Calculated properties

regular Ga–O bond near the SiO2/GaN interface on the polar faces, 0.0 Å into the GaN from interface 1, the Ga face, (0001), of GaN against SiO2, total charge 0, reaction: among the atoms of Ga-O + HF, a step that breaks Ga-O, Ga-F and O-H and forms Ga-F, Ga-O and O-H by r²SCAN (remark: one path at one site in one model; a more direct path may be much lower; may include a change elsewhere in the stack; not checked against measurements) → energy of the transition state relative to the neutral site alone and HF in the gas -0.64 eV
Al (Fm-3m), random substitution of aluminum by nickel, defect-to-lattice-site ratio 2.9:100 by GGA-PBEsol → density 2.91 g/cm³, volume change from the perfect crystal with as many sites (uncertain by 0.5 points or more) -1.9 %
one Cl atom replacing one O atom in amorphous Ga-Zn oxide (Ga:Zn atomic ratio 1:1), O site originally coordinated by Ga (1.79 Å) and two Zn (1.90 and 1.95 Å) by DD-PBE0 (remark: a learned potential made the glass; not checked against measurements; one site in one model) → Fermi level, counted upwards from the conduction band minimum, at which the ion takes two electrons and parts into a neutral O vacancy and a distant ion (charge +1) -0.85 eV
4H-SiC (P63mc), Mn on C's site, 4H polytype, quasi-cubic (k) C site, charge +1, 2 unpaired electrons, Mn relaxed off the site, like an interstitial beside a vacancy, no free-carrier scattering, 1e20 defects/cm³, averaged over directions by PBEsol (partly with r2SCAN force constants) + T-matrix and Boltzmann transport (remark: the same calculation in r2SCAN missed its lab check on dopants that give free carriers; the defect's scattering is probably a little low; leaves out scattering by the defect's spin or reorientation; from a small supercell, whose images affect the defect strongly) → lattice thermal conductivity at 300 K (with only the defect's force-constant change) 178 W/(m K)
Mo (Im-3m), (100) cleavage through a layer of substitutional Te on Mo sites, 2.52 Te atoms/nm² (1 per 4 primitive surface cells), charge-neutral supercell, cleaved between atomic layers 1.58 Å apart by PBEsol on rescaled r2SCAN geometries (remark: not checked against measurements; may be of another magnetic state) → relaxed work of separation (both faces together) 5.67 J/m²
InGaZnO4 (P2/m), Re-on-Ga substitution, Ga and Zn ordered in rows, charge +1, spin 3/2, about C1 symmetry, nucleus: Re with 5 O at 1.92 to 2.09 Å, part of the defect and with the most spin by PBEsol on HSE06 geometries → net spin on the atom (in its Voronoi cell) 1.948 electrons
breaking of the Zr-O bond in a cluster model of ZrO2, Zr(OH)3-OZr(OH)3, on reaction with F⁻ in the aqueous phase, no further explicit solvent waters, etchant at 1 M, metal binds the new group first by PBE0-D3(BJ)/SMD//B3LYP-D4 (remark: this method missed its lab check; the metal has fewer neighbors than in many solids, so may react far more easily than its film; the metal may hold too few waters; with so few waters the barrier may be far off; ωB97M-V's barriers on metals are below measured ones; forms with a further bridge, which can be much lower, were left out) → Gibbs energy barrier at 25 °C (largest rise from the reactants or any minimum reached first) 85.8 kJ/mol, log10 of the Eyring rate per bond in s⁻¹ (25 °C, 1 mol/L of etchant) -2.2
β-Si3N4(0001) surface terminated with 6.0 NH2 and 6.0 NH per nm², band of the bend of NH bonded to Mo and N (mixed with the rock of NH2 bonded to N; the higher in wavenumber of 2 such; one mode per cell) at the reacting site after the step N-MoF5* + N2H4 → N-MoF4(NHNH2)* + HF (earlier: MoF6 binds at N-H and loses F as HF; one surface proton had also moved), A_cell = 1.5 nm² by GGA-PBEsol (remark: not checked against measurements; the product may have lower forms; rough, from few k-points) → infrared intensity (per cell, summed over both in-plane directions) 0.7 km/mol